DFT results

tr6-calcium disilicide(11-20), film thickness 3.9 Å by DFT (r2SCAN) → DOS within ~0.2 eV of EF 0.461 states/eV per atom